Calculated properties

| Formula | Space group | Case | Method | Remark | Result |
|---|---|---|---|---|---|
| SrLaMnWO6 | I-4 | - | r²SCAN+U | has imaginary modes; without LO-TO splitting | highest zone-center phonon 803 cm⁻¹ |
| CaLaFeSnO6 | Pc | - | r²SCAN+U and HSE06 | - | elastic constant (C44) 97.3 GPa; elastic constant (C55) 83.9 GPa; elastic constant (C66) 75.4 GPa; elastic constant (C15) 2.0 GPa; elastic constant (C25) 3.1 GPa; elastic constant (C35) -4.3 GPa |
| ilmenite-type TlSbO3 | - | at 600 K | r²SCAN+rVV10 | - | cubic forces at classical thermal displacements percent of harmonic 20; four phonon percent of heat carrying phonons scattering 16; tunnelling percent of conductivity 14 |
| α-SnSe | Pnma | at 300 K | r²SCAN+rVV10 | - | cubic forces at classical thermal displacements percent of harmonic 22; four phonon percent of heat carrying phonons scattering 16; tunnelling percent of conductivity 4 |
| ordered CuTe0.5Se1.5 | Cc | conduction-band electrons | r²SCAN with spin–orbit coupling | The undoped crystal's own electrons and holes change the coefficient by 10 μV/K or more up to 10¹⁹ per cm³ at 600 K and up to 10²⁰ at 900 K, and the second set's often at heavier doping and lower temperature too. Those values hang on the gap, and on giving electrons and holes the same relaxation time. r2SCAN usually makes a gap too narrow. HSE06 gives these bands a gap of 0.97 eV | Seebeck coefficient at 300 K (doping 1e+18 per cm³) -432 μV/K; Seebeck coefficient at 300 K (doping 1e+19 per cm³) -243 μV/K; Seebeck coefficient at 300 K (doping 1e+20 per cm³) -113 μV/K; Seebeck coefficient at 300 K (doping 1e+21 per cm³) -52 μV/K |
| rhombohedral WS2 | - | at 300 K | r²SCAN+rVV10 | - | median speed (heat carriers along the worst direction) 1.1 km/s; median lifetime (heat carriers along the worst direction) 90 ps |
| Ca5Al2P6 | Pbam | conduction-band electrons | HSE06 with spin–orbit coupling | - | highest power factor over relaxation time (300 K) 7.3 ×10¹⁰ W/(m K² s); highest power factor over relaxation time (600 K) 16 ×10¹⁰ W/(m K² s); highest power factor over relaxation time (900 K) 23 ×10¹⁰ W/(m K² s) |
| La2YRhO6 | P21/c | - | HSE06 | - | electronic permittivity 4.76; refractive index 2.18; birefringence 0.035; reflectance below the gap 0.138; electronic polarisability 18.3 Å³ per formula unit |
| Cu3Ga3SiSe8 | P-4 | - | r2SCAN | signs depend on the cell's orientation | piezoelectric stress coefficient (e14) -0.01 C/m²; piezoelectric stress coefficient (e15) 0.00 C/m²; piezoelectric stress coefficient (e31) 0.02 C/m²; piezoelectric stress coefficient (e36) -0.04 C/m² |
| Sr2BiInO6 | P21/c | at 600 K | r2SCAN | - | lattice thermal conductivity (a) 1.9 W/(m K); lattice thermal conductivity (b) 1.9 W/(m K); lattice thermal conductivity (c) 2.0 W/(m K) |
| MgB | R-3m | - | r²SCAN+rVV10 | In frozen waves, with the same functional and other k-points, the mode nearest to the one at 530 cm⁻¹ lies at 558, so that frequency is doubtful | highest mode slope 3.8 cm-1/GPa; highest mode Gruneisen parameter 0.56; least Gruneisen parameter of modes from 50 cm-1 0.56; bulk modulus 94 GPa |
| CaGa2P2 | P63/mmc | p-type conduction | HSE06 with spin–orbit coupling | - | Seebeck coefficient at 300 K (doping 1e+18 per cm³) 312 μV/K; Seebeck coefficient at 300 K (doping 1e+19 per cm³) 136 μV/K; Seebeck coefficient at 300 K (doping 1e+20 per cm³) 38 μV/K |